Computed values

InY7N7 (space group #123)
functional: GGA-PBEsol
bulk modulus: 131 GPa

BaNd5Te8 (space group I-4)
functional: r²SCAN+rVV10
density: 6.99 g/cm³
energy above competing phases: 35 meV/atom
states at Fermi level: 0.51 per eV per atom

SrLaInS4 (space group P21)
functional: r²SCAN+rVV10
net moment: 0.00 μB per atom

Y2CsAsTe2 (space group #164)
functional: QSGW
least direct gap by QSGW: 2.59 eV

Zr10Lu12GeSiO42(010) (space group #1)
functional: r²SCAN
surface energy: 1.31 J/m²

SnNi2(11-24) (space group #194), spin polarization neglected
functional: r²SCAN
work function: 4.50 eV

Sr2Si2H7 (space group #147)
functional: DD-RSH-CAM with spin-orbit coupling
calculated band gap: 1.98 eV

GaCuSr(401) (space group #198)
functional: r²SCAN
surface energy: 0.91 J/m²

ScNbBi2 (space group Pmma)
functional: r²SCAN+rVV10
energy of formation: -0.26 eV per atom

Tl2Si2O7 (space group #12)
functional: HSE
calculated least direct gap: 3.18 eV
calculated band gap with spin-orbit coupling: 2.59 eV

Fe3CuAl4 (space group P1), (120) surface
functional: RPBE
adsorption energy of H by RPBE: -0.37 eV
adsorption energy of N by RPBE: -0.72 eV
adsorption energy of H less that of N by RPBE: 0.35 eV

Ba3PdV4P8O32 (space group #5)
functional: r²SCAN+U
density: 3.82 g/cm³
energy above competing phases: 37 meV/atom

BaSi2O5 (space group P3121)
functional: r²SCAN
shear modulus: 37 GPa
Young's modulus: 95 GPa

InIrHo (space group #189)
functional: r²SCAN
remark: 4f moments left out
net moment: 0.00 μB per atom

Sn4Y18Rb3Se17 (space group #12)
functional: r²SCAN
volume: 27.1 Å³ per atom

Mg4ZrN4 (space group P-1)
functional: HSE
calculated least direct gap: 2.54 eV

In4SbAs3 (space group #31)
functional: HSE
volume: 30.0 Å³ per atom

LuGe7Te2 (space group #164)
functional: r²SCAN
calculated band gap: 0.00 eV

GaMo3Si5 (space group #3)
functional: r²SCAN
net moment: 0.00 μB per atom

Cu2SrO2 (space group #141)
functional: the study of doping limits (r²SCAN+rVV10, against HSE06's band edges)
p-type doping limit above the valence-band top: 0.02 eV
n-type doping limit below the conduction-band bottom: 1.56 eV

Be2VC2 (space group #164)
functional: r²SCAN
shear modulus: 229 GPa
Young's modulus: 521 GPa

Ag13RhBa14Sb13H (space group #174)
functional: HSEsol
net moment: 0.00 μB per atom

Al2CdSiAs4 (space group #111)
functional: r²SCAN+rVV10
volume: 23.2 Å³ per atom

IrAsSe (space group #198)
functional: r²SCAN
net moment: 0.00 μB per atom